DFT results

Crystal, Space group, Functional, m(Co) [μB], m(Si) [μB]
Fe14CoSi, "Cmmm, #65", r²SCAN, 1.99, -0.12